DFT results

Q: What does DFT (PBEsol) give for TaHfSi (space group Fmmm) (remark: without LO-TO splitting)?
A: The highest phonon wavenumber at q = 0 (without LO–TO splitting) is 399 cm⁻¹.

Q: What does MACE-MPA-0 (machine-learned potential) give for rhombohedral NiCoO2 (space group R-3m, no. 166) (+1.2% biaxial strain in the (0001) plane) (remark: without LO-TO splitting)?
A: The highest phonon wavenumber at q = 0 (without LO–TO splitting) is 592 cm⁻¹.

Q: What does DFT (r2SCAN) give for orthorhombic AgC2N3 (space group Pnma, no. 62) (+2% biaxial strain in the (001) plane) (remark: without LO-TO splitting)?
A: The highest phonon wavenumber at q = 0 (without LO–TO splitting) is 2351 cm⁻¹.

Q: What does DFT (PBEsol) give for orthorhombic BaYCuSe3 (space group Cmcm, no. 63) (-2% biaxial strain in the (001) plane) (remark: without LO-TO splitting)?
A: The highest phonon wavenumber at q = 0 (without LO–TO splitting) is 210 cm⁻¹.

Q: What does DFT (r2SCAN) give for orthorhombic BaLaCuSe3 (space group Cmcm, no. 63) (on the lattice of BaYCuSe3) (remark: without LO-TO splitting)?
A: The highest phonon wavenumber at q = 0 (without LO–TO splitting) is 225 cm⁻¹.

Q: What does DFT (r2SCAN) give for rhombohedral ordered Sn0.375Si0.625 (space group R3m, no. 160) (remark: without LO-TO splitting)?
A: The highest phonon wavenumber at q = 0 (without LO–TO splitting) is 465 cm⁻¹.

Q: What does DFT (PBEsol) give for HgSc4As4Se (space group R3m) (-3% uniaxial strain along [11-20]) (remark: without LO-TO splitting)?
A: The highest phonon wavenumber at q = 0 (without LO–TO splitting) is 298 cm⁻¹.

Q: What does DFT (r2SCAN) give for MoSi2-type Cr2Al (+1.6% biaxial strain in the (110) plane, other dimensions held) (remark: without LO-TO splitting)?
A: The highest phonon wavenumber at q = 0 (without LO–TO splitting) is 393 cm⁻¹.

Task: estimate the hybrid DFT (HSE06) result for hexagonal Cd2MnS3 (space group P63mc, no. 186) (+1% biaxial strain in the (11-20) plane) (remark: not the ground state; without LO-TO splitting).
Answer: highest phonon wavenumber at q = 0 (without LO–TO splitting) 321 cm⁻¹

Q: What does r²SCAN+D3(BJ) give for cubic K2TiTeO6 (space group Fm-3m, no. 225) (on the lattice of K2HfTeO6) (remark: without LO-TO splitting)?
A: The highest phonon wavenumber at q = 0 (without LO–TO splitting) is 734 cm⁻¹.

Q: What does DFT (PBEsol) give for rhombohedral ordered In0.25Ga0.75P0.75As0.25 (space group R3m, no. 160) (remark: without LO-TO splitting)?
A: The highest phonon wavenumber at q = 0 (without LO–TO splitting) is 362 cm⁻¹.

Task: estimate the rVV10 result for rhombohedral Ti3S3Se2Te (space group R3, no. 146) (remark: without LO-TO splitting).
Answer: highest phonon wavenumber at q = 0 (without LO–TO splitting) 338 cm⁻¹